Simulation summary

MgCl2·6H2O (space group C2/m)
functional: DD-r2SCANH
DD-r²SCANH Eg(min. direct) − Eg(fundamental): 0.02 eV

PbSn2F6 (space group P-1, no. 2)
functional: DD-r2SCANH with spin-orbit coupling
DD-r²SCANH Eg(min. direct) − Eg(fundamental): 0.32 eV

LuYCl6 (space group R3)
functional: DD-r2SCANH with spin-orbit coupling
DD-r²SCANH Eg(min. direct) − Eg(fundamental): 0.28 eV

rhombohedral BiAlO3 (space group R3c)
functional: DD-r2SCANH with spin-orbit coupling
DD-r²SCANH Eg(min. direct) − Eg(fundamental): 0.02 eV